| Crystal | Space group | Case | Method | Remark | Result |
|---|---|---|---|---|---|
| NbSi2 | P6_222 | zinc impurity atoms dissolved, rich limits from the elemental reference phases or the onset of spontaneous vacancy formation, neglecting secondary compound phases | optB86b-vdW on r2SCAN geometries | not checked against measurements | Q_int (equilibrium, Nb-rich, from the most stable site) 3.95 eV; Q_int (equilibrium, Si-rich, from the most stable site) 3.15 eV |
| MoN | Pnma | dissolved Nb, rich limits set by the pure elements or spontaneous vacancies, ignoring other compounds | RPBE on r2SCAN geometries | not checked against measurements; the perfect host can distort, which makes this less sure; this route is in doubt | Q_int (equilibrium, Mo-rich, from the most stable site) 10.12 eV; Q_int (equilibrium, N-rich, from the most stable site) 10.56 eV |